First-principles data

With r2SCAN+SOC, we obtain for VNb5 in C2/m a computed band gap of 0.00 eV.
With HISS, we obtain for the (100) surface of B2NP in Pmn21 (4.3 Å film) a computed band gap of 2.18 eV.